Compound; Space group; Case; Method; Remark; Result
amorphous InGaZnO4 (cooled at 270 K/ps); -; O atom (bonded to 2 In and 1 Zn at 1.87 to 2.21 Å), defect-free, quenched sample 1; HSE06 on r2SCAN geometries; "such values missed their lab check; a learned potential made the glass"; quadrupole coupling C_Q of ¹⁷O 6.39 MHz
amorphous SiO2 with 4.1 OH per 100 Å² of surface; -; "reaction O-H* + Ru(dmbd)(CO)3 → O-Ru(CO)3(dmbd·H)* (Ru(dmbd)(CO)3 = tricarbonyl(2,3-dimethylbutadiene)ruthenium) at a full inhibitor layer of butylphosphonic acid (bound by BuPO3H2 + OH* → PC4H10O3* + H2O; 3.4 per nm²), surface cell area 1.45 nm², p = 10 Pa"; transition-state theory on r2SCAN+rVV10; "not checked against measurements; from a constrained structure, not a true saddle; one patch of a glass that a learned potential made; the slab has a lower form; with estimated vibrations"; "log10 of the prefactor of the reaction from the adsorbed state in s⁻¹ (250 °C) 13.6; log10 of the rate constant of the reaction from the adsorbed state in s⁻¹ (250 °C) -35.9"
clean Ru(0001); -; inhibitor layer of 3-hexyne (bound by hexyne → C6H9* + ½ H2), cell footprint 1.57 nm²; optB88-vdW//r2SCAN+rVV10; r2SCAN+rVV10 missed its lab check on layers' densities and losses; "reaction energy per added molecule (from 0 to 0.6 per nm²) -2.71 eV; reaction energy per added molecule (from 0.6 to 1.3 per nm²) -2.66 eV; reaction energy per added molecule (from 1.3 to 1.9 per nm²) -2.63 eV; reaction energy per added molecule (from 1.9 to 2.5 per nm²) -2.49 eV; reaction energy per added molecule (from 2.5 to 3.2 per nm²) -1.09 eV; reaction energy per added molecule (from 3.2 to 3.8 per nm²) -0.41 eV"
aqueous [Ti(C4H3O6)(OH)2(H2O)]⁻; -; "distorted octahedral, singlet, ligand bound by 1 alcohol O and 2 carboxyl O, protonated at alcohol O; ligand, in any protonation state: L-tartrate"; ωB97M-V/SMD//B3LYP-D4 with no outer waters; -; "HOMO energy -9.585 eV; LUMO energy (may be a diffuse state) 0.508 eV; continuum solvation energy -308.0 kJ/mol; dipole moment (about the center of mass) 7.03 D"
amorphous Si3N4, surface groups: 4.3 NH2/nm² + 4.3 NH/nm²; -; "tetrakis(tert-butoxo)hafnium adsorbed on a full inhibitor layer of acetylacetone (enol) (bound by Hacac + NH2* → C5H7O2* + NH3; 3.4 per nm²), surface cell area 1.16 nm², p = 10 Pa"; transition-state theory on optB88-vdW//r2SCAN+rVV10; "not checked against measurements; crowded by its periodic images; one patch of a glass that a learned potential made; the slab has a lower form; with estimated vibrations"; log10 of the equilibrium fractional coverage by the intact molecule, ignoring reactions (250 °C) -4.4
bare (0001)-oriented α-Al2O3 substrate; -; ordered monolayer of the phosphonic acid C10H6F17O3P (R-PO(OH)2 → RPO3H* + H*, R = 1H,1H,2H,2H-perfluorodecyl, H* on a surface anion); BEEF-vdW on rev-vdW-DF2 geometries; "not checked against measurements; a small difference, which magnifies errors; at one density or more, protons moved, so the layer isn't quite the equation's product; at one density or more, includes a rearrangement of the surface"; "reaction energy per added molecule (on going from 2.04 to 2.56 per nm², negative if favourable) -4.6 eV; reaction energy per added molecule (on going from 2.56 to 3.41 per nm², negative if favourable) -1.0 eV"
o-HfO2; Pca21, #29; N_O defect, charge +2, spin 1/2, on the O site with 3 Hf at a mean 2.10 Å, about C1 symmetry, nucleus: Hf with 6 O at 1.99 to 2.28 Å and 1 N at 2.10 Å, 2.1 Å from the atom with the most spin; DD-PBE0 on HSE06 geometries; the electron may be partly the host's own; net spin on the atom (in its Voronoi cell) 0.002 electrons
F-exchanged Si(100)-(2×1):Cl (one Cl per dimer atom) with 1.7 Cl per nm² converted to F; -; removal of one surface atom as SiF(g), simulation cell with a 1.18 nm² cross-section parallel to the surface; rev-vdW-DF2//r2SCAN+rVV10; "not checked against measurements; an upper bound"; removal energy (at the easiest site found, with any ligands taken from the surface) 5.64 eV
amorphous SiOCN with 11% H (modelled as Si40O40N18C10H14); -; reaction Si-O + NH3 → Si-NH2 + H-O of one molecule with one Si-O bond, at one 1.64 Å bond picked as typical, with the attacked Si bonded to 4 O, and the leaving O to 2 Si at an angle of 114° to the bond; rev-vdW-DF2 on r2SCAN+rVV10 geometries; "the same calculation in r2SCAN+rVV10 missed its lab check on reaction energies; the glass is a bond-switching model"; reaction energy (from the free gas and the empty glass, negative if favourable) 1.48 eV
AlCl3 adsorbed on amorphous Si2N2O with 1.7 NH2, 3.4 OH and 3.4 NH per nm²; -; coverage 0.85 per nm², intact; r2SCAN+rVV10; "not checked against measurements; one small patch, and a learned potential made the glass; counts from the monomer, though the vapour can be largely dimers; the surface is metastable, as it has a lower form; a bond of the surface opens"; adsorption energy (negative if bound) -2.35 eV
gaseous BH2(NH2); -; name: aminoborane; PBE0-D3(BJ)//ωB97X-D3(BJ); -; vertical ionization energy 11.28 eV
reaction of adsorbed SiH4 with adsorbed F to form adsorbed SiH3 and adsorbed HF on the Si-terminated (10-12) facet of NbSi2; -; -; harmonic transition-state theory on rev-vdW-DF2; this method missed its lab check on barriers; "log10 of the forward rate constant in s⁻¹ (200 °C, per site at unit coverages) -2.3; log10 of the forward rate constant in s⁻¹ (300 °C, per site at unit coverages) 0.5; log10 of the forward rate constant in s⁻¹ (400 °C, per site at unit coverages) 2.5; log10 of the backward rate constant in s⁻¹ (300 °C, per site at unit coverages) 7.7"
(10-14) MgCl2; -; reaction Mg(CO)2* + 2 Cl* → Mg vacancy + MgCl2(CO)2(g) at a top Mg atom (originally bonded to 5 Cl), simulation cell with a 1.56 nm² cross-section parallel to the surface; HSE06-D3(BJ)//r2SCAN+rVV10; "not checked against measurements; a state may be metastable"; desorption energy of the etch product 2.61 eV
polar dissociation of an isolated GeH3(SH) molecule to GeH3⁺ and SH⁻ by electron impact; -; -; CCSD(T)//ωB97X-D3(BJ); not checked against measurements; thermochemical threshold energy at 0 K 9.01 eV
t-O2Zr; -; F_O defect; r2SCAN with HSE06 band edges; "a further charge may be stable; this method missed its lab check"; "highest stable charge 1 e; lowest stable charge -1 e"
(001) silicon with a nitrided SiO2 dielectric; -; "O atom (bonded to 2 Si at 1.62 to 1.66 Å with an angle of 144°; 3.2 Å from the defect's centre; 1.7 Å into the amorphous SiO2 from the interface) at a Si dangling bond (backed by three Si, a model of the Pb1 centre) (charge -1; 0.3 Å into the Si from the interface) in a stack"; HSE06 ΔSCF; "atoms' shifts narrowly missed their lab check; one small model of the interface"; core-level O 1s binding-energy shift (relative to the same atom without the defect) -0.83 eV